## intermetallic Ba3Pd2Cu2 (010) surface in C2/m, monoclinic, 6.6 Å thick film
PBEsol results
electronic DOS in a window of about ±0.2 eV centered on the Fermi energy: 0.641 states/eV per atom